First-principles data

Crystal	Method	Remark	Result
Ni3Ge/CdSe(000-1) contact	r2SCAN with HSE06 band edges	this method failed its lab check	electron barrier height 0.34 eV; hole barrier height 1.08 eV
NiSi/Ga2AsP(001) contact	r2SCAN with HSE06 band edges	this method failed a lab check: a barrier's change between two contacts on one III–V crystal; this method failed a lab check: a barrier's change between two nitrides or other such compounds on Si or Ge	electron barrier height 1.02 eV; hole barrier height 0.79 eV
tetragonal CoPt(001)/triclinic HfZrO4(001) [baddeleyite (001)]	r2SCAN+rVV10 with HSE06 band edges	this method failed a lab check: a barrier's change between two metals on one substrate	electron barrier height 1.32 eV; hole barrier height 4.05 eV
TiCu/ZnO(0001) contact	r2SCAN with HSE06 band edges	this method failed its lab check	electron barrier height -0.79 eV; hole barrier height 3.29 eV
bcc Nb(110)/orthorhombic InSbS3(001)	r2SCAN+rVV10 with HSE06 band edges	this method failed a lab check: a barrier's change between two metals on one substrate	electron barrier height 0.13 eV; hole barrier height 2.02 eV
trigonal Ag2F(01-11)/trigonal CaMg2Sb2(0001)	r2SCAN+rVV10 with HSE06 band edges	this method failed a lab check: a barrier's change between two metals on one substrate	electron barrier height 1.08 eV; hole barrier height 0.09 eV
amorphous Zr0.7Al0.3O1.59N0.18 on GaN	r2SCAN with hybrid band edges	a learned potential made the glass; this method failed a lab check: barrier for electrons	conduction-band edge of the insulator above that of the semiconductor 1.402 eV
tetragonal TaO2(110)/orthorhombic antiperovskite Sr3SiO(010)	r2SCAN+rVV10 with HSE06 band edges	this method failed a lab check: a barrier's change between two metals on one substrate	electron barrier height 0.77 eV; hole barrier height -0.09 eV
Rh on InAlP2(110)	r2SCAN with HSE06 band edges	this method failed a lab check: a barrier's change between two contacts on one III–V crystal; this method failed a lab check: a barrier's change between two nitrides or other such compounds on Si or Ge	electron barrier height 1.11 eV; hole barrier height 1.12 eV
PdSn/β-Ga2O3(100) contact	r2SCAN with HSE06 band edges	this method failed its lab check	electron barrier height 0.52 eV; hole barrier height 3.66 eV
Zr3Au on Ge(110)	r2SCAN with HSE06 band edges	this method failed its lab check	electron barrier height 0.53 eV; hole barrier height 0.12 eV
Pm-3m LiTl(110) on R-3m B(01-12)	r2SCAN+rVV10 with HSE06 band edges	this method failed a lab check: a barrier's change between two metals on one substrate	electron barrier height 1.43 eV; hole barrier height 0.62 eV
amorphous Ho2O3 on monolayer WSe2	r2SCAN with hybrid band edges	a learned potential made the glass; this method failed its lab check; 4f levels left out	conduction-band edge of the insulator above that of the semiconductor 2.471 eV; valence-band edge of the semiconductor above that of the insulator 1.01 eV
RhSn on ZnO(10-10)	r2SCAN with HSE06 band edges	this method failed its lab check	electron barrier height 0.17 eV; hole barrier height 2.33 eV
Ag(111)/β-silicon nitride-structured Si3N4(10−10) stack	r2SCAN+rVV10 with HSE06 band edges	-	electron barrier height 3.97 eV
delafossite PtCoO2(0001)/orthorhombic Sc2S3(001)	r2SCAN+rVV10 with HSE06 band edges	this method failed a lab check: a barrier's change between two metals on one substrate	electron barrier height 0.30 eV; hole barrier height 1.63 eV
TiN(001)/LaScO3(001) stack	r2SCAN+rVV10 with HSE06 band edges	-	electron barrier height 1.69 eV
Er5Si3/Si(111) contact, with segregated P	r2SCAN with HSE06 band edges	this method failed its lab check; 4f levels left out	electron barrier height 0.33 eV; hole barrier height 0.78 eV
a-Ta0.6Si0.4O2.3 on top of 4H-SiC	r2SCAN with hybrid band edges	a learned potential made the glass; this method failed a lab check: barrier for electrons	conduction-band edge of the insulator above that of the semiconductor 0.847 eV
hexagonal AuSn(10-10)/trigonal MgBe2N2(10-11)	r2SCAN+rVV10 with HSE06 band edges	this method failed a lab check: a barrier's change between two metals on one substrate	electron barrier height 3.74 eV; hole barrier height 1.69 eV
YNi on 3C-SiC(110)	r2SCAN with HSE06 band edges	this method failed its lab check	electron barrier height 0.47 eV; hole barrier height 1.75 eV
Rh(111)/CaO(001) stack	r2SCAN+rVV10 with HSE06 band edges	-	electron barrier height 2.78 eV
V3Si/SiGe(110) contact	r2SCAN with HSE06 band edges	-	electron barrier height 0.59 eV; hole barrier height 0.44 eV
orthorhombic V6Si5(010)/trigonal CdAs2O6(10-10)	r2SCAN+rVV10 with HSE06 band edges	this method failed a lab check: a barrier's change between two metals on one substrate	electron barrier height 0.63 eV; hole barrier height 3.59 eV
orthorhombic perovskite SrRuO3(100)/tetragonal SnO2(100)	r2SCAN+rVV10 with HSE06 band edges	this method failed a lab check: a barrier's change between two metals on one substrate	electron barrier height 0.00 eV; hole barrier height 2.85 eV
Pm-3m VIr3(110) on F-43m AlSb(110)	r2SCAN+rVV10 with HSE06 band edges	this method failed a lab check: a barrier's change between two metals on one substrate	electron barrier height 1.05 eV; hole barrier height 0.50 eV
Ce(111) on Sr-ended SrZrO3(010) (orthorhombic perovskite structure)	r2SCAN+rVV10 with HSE06 band edges	-	electron barrier height 0.72 eV
fcc Pt(100)/tetragonal ZnP2(001)	r2SCAN+rVV10 with HSE06 band edges	this method failed a lab check: a barrier's change between two metals on one substrate	electron barrier height 0.96 eV; hole barrier height 1.17 eV
hexagonal TaSi2(0001)/α-AlAsO4(0001)	r2SCAN+rVV10 with HSE06 band edges	this method failed a lab check: a barrier's change between two metals on one substrate	electron barrier height 0.53 eV; hole barrier height 5.70 eV
P6/mmm NbAu2(10-10) on Cmce LaOS(110)	r2SCAN+rVV10 with HSE06 band edges	this method failed a lab check: a barrier's change between two metals on one substrate	electron barrier height 1.03 eV; hole barrier height 1.48 eV
orthorhombic ScGe2(010)/cubic AlSb(100)	r2SCAN+rVV10 with HSE06 band edges	this method failed a lab check: a barrier's change between two metals on one substrate	electron barrier height 1.01 eV; hole barrier height 0.55 eV
CoSi/InAlAs2(110) contact	r2SCAN with HSE06 band edges	this method failed a lab check: a barrier's change between two contacts on one III–V crystal; this method failed a lab check: a barrier's change between two nitrides or other such compounds on Si or Ge	electron barrier height 0.45 eV; hole barrier height 0.91 eV